LaRu2P2 (I4/mmm), (101) surface, 7.5 Å film / r2SCAN / work function 4.69 eV
β-Ga2O3 / PBE / lattice parameter along the a axis 12.45 Å / length of lattice vector b 3.083 Å / lattice constant c 5.877 Å / theoretical density 5.681 g/cm3 / average nearest-neighbour interatomic distance 1.888 Å / conventional-cell β 103.7 ° [observed: a = 4.982, c = 13.433 Å (298 K, on the paper's own axes), density = 5.88 g/cm³ (β, X-ray density)]
MgZnSi2O6 (R3), Zn_Mg (q = 0) center, 40-atom cell, chemical potentials of the pure elements / PBEsol / energy of formation 3.01 eV
Li4Cd2SnGeS8 (Pm) / PBEsol / direction-averaged hole mass mh (harmonic mean) 0.753 m_0 / shear modulus (VRH average) 15.45 GPa / Hill Young's modulus EH 41.08 GPa / highest zone-center phonon frequency of the computed cell 406.0 cm-1 / energy of mixing ΔE_mix (reference states: Li2CdSnS4 and Li2CdGeS4, both in space group Pmn21) 1.930 meV per atom / isotropic Poisson ratio (VRH) 0.329
PtNiSi2(010) surface (Pmn21), 10.8 Å thick layer / WC / work function 4.83 eV
InAlPSb (P1), Fe_Al center (site 3 of 3), sublattice concentration 1/6 / PBEsol (remark: doubtful: it includes the strain energy of another functional's geometry) / ΔE_sub 1.81 eV
Ge4SSe3, sheet / PBE / EA 3.26 eV
LiNbO3-type ZnGeO3(11-20) surface, 10.2 Å thick layer / PBE / ionization potential (IP) 6.99 eV